- Ru1 Y2 Zn1 [No. 123]: MACE-MPA-0 (machine-learned potential) formation energy from the elements -0.4 eV atom⁻¹